DFT results

Crystal  Symmetry  Theory  Theoretical minimum direct band gap [eV]
AlB2Ga3N6  Cm, monoclinic  GGA-PBE  2.946